According to r2SCAN, Hf3C2Sb (space group #194) (+1.5% biaxial strain in the (0001) plane, other dimensions held) (remark: doubtful) has an energy relative to the unstrained cell of 8.774 meV/atom.
According to PBEsol, Cd2ZnSe2Te (space group P3m1) has a transverse speed of sound in a polycrystal of 1.785 km/s and an elastic Debye temperature of 196.3 K.
At the HSE06 level, MgCN2 (magnesium cyanamide) (space group #166) (-3% uniaxial strain along [0001], other dimensions held) shows a calculated smallest direct gap of 5.794 eV, a hole mass (harmonic mean over directions) of 1.081 m_e, an energy relative to the unstrained cell of 12.42 meV/atom and a uniaxial stress, positive in tension of -12.34 GPa.
At the PET-OMat-S (machine-learned potential) level, HfPd8 (space group #139) shows a volume of 16 Å³/atom.